First-principles data

Calculations on titanium monosilicide (TiSi) in I4₁/amd, no. 141 with the RPA on a reaction (on r2SCAN's orbitals) yield an exothermicity of H₂ uptake (RPA) of 0.02 eV per molecule.
Calculations on TiGe in Pnma (reaction: uptake_H2) with the RPA on a reaction (on r2SCAN's orbitals) yield an exothermicity of H₂ uptake (RPA) of 0.17 eV per molecule.
Calculations on ordered ScSb₀.₅As₀.₅ in R3̄m, no. 166 (reaction: uptake_H2) with the RPA on a reaction (on r2SCAN's orbitals) yield an exothermicity of H₂ uptake (RPA) of 0.03 eV per molecule.